At the HSE06 level, RbMnSb in No. 129 shows an electronic permittivity of 7.09, a refractive index of 2.66, a birefringence of 0.482, a reflectance below the gap of 0.206 and an electronic polarisability of 14.9 Å³ per formula unit.

According to HSE06 + SOC, holes in Ba4ZrO6 in R-3c has a Seebeck coefficient at 300 K (doping 1e+18 per cm³) of 538 μV/K, a Seebeck coefficient at 300 K (doping 1e+19 per cm³) of 342 μV/K, a Seebeck coefficient at 300 K (doping 1e+20 per cm³) of 166 μV/K and a Seebeck coefficient at 300 K (doping 1e+21 per cm³) of 67 μV/K.

At the r²SCAN+rVV10 level, RbFe<sub>2</sub>Se<sub>3</sub> in No. 63 (T/K = 300) shows a lattice thermal conductivity of 1.1 W/(m K), an isotopically pure lattice thermal conductivity of 1.2 W/(m K), a lattice thermal conductivity in 100 nm grains of 1.0 W/(m K), a lattice thermal diffusivity of 0.76 mm²/s, an isochoric heat capacity of 1.51 MJ/(m³ K) and a heat capacity weighted anharmonic linewidth percent of frequency of 2.2.

At the r2SCAN level, Cu<sub>2</sub>SiTe<sub>2</sub>Se in No. 36 (T/K = 300) shows a lattice thermal conductivity (a) of 4.9 W/(m K), a lattice thermal conductivity (b) of 4.8 W/(m K) and a lattice thermal conductivity (c) of 5.2 W/(m K).